Calculations on the reaction EtOH → OEt* + H* (by O-H scission, with the H going to the surface's N; EtOH = ethanol) on clean c-TaN(100), distorted (1.54 nm² supercell) with r2SCAN+rVV10 (remark: a structure isn't fully relaxed; the ideal slab's distortion is peculiar to this cell) yield a transition-state Bader charge of the reacting Ta atom of 1.74 e, a transition-state Bader charge of the reacting N atom of -1.63 e, a transition-state Bader charge of the reacting O atom of -1.20 e and a transition-state Bader charge of the reacting H atom of 0.55 e.